hexagonal La2O3 (P-3m1, no. 164), Y–vacancy complex (Y_La–V_O), defect charge -2, at the O position coordinated by 6 lanthanum atoms at 2.73 Å by DFT-r2SCAN (remark: such values missed their lab check, which had only other elements) → ΔEB(La 3d) w.r.t. perfect bulk (initial-state approx., 1 atom, 3.0 Å from defect center) -0.31 eV, initial-state La 3d ΔBE referenced to the defect-free host (1 atom, distance to defect center 3.1 Å, algebraic minimum over 2 nonequivalent sites at that distance) -0.48 eV, initial-state La 3d core-level binding energy shift relative to the pristine crystal for an atom 3.1 Å from the defect center (higher value of 2 inequivalent site types at that distance) -0.28 eV, ΔEB(La 3d) w.r.t. perfect bulk (initial-state approx., 1 atom, 3.2 Å from defect center) -0.33 eV, ΔEB(La 3d) w.r.t. perfect bulk (initial-state approx., 1 atom, 4.2 Å from defect center) -0.30 eV, initial-state La 3d ΔBE referenced to the defect-free host (1 atom, distance to defect center 4.3 Å, algebraic minimum over 2 nonequivalent sites at that distance) -0.39 eV